Calculated properties

formula & system & method & remark & adsorption energy (negative if bound) [eV] \\
\hline
PH3 adsorbed on β-Si3N4(0001) with 6.0 NH2 and 6.0 NH per nm² & coverage 0.67 per nm², intact & RPBE-D3//r2SCAN+rVV10 & not checked against measurements & -0.24 \\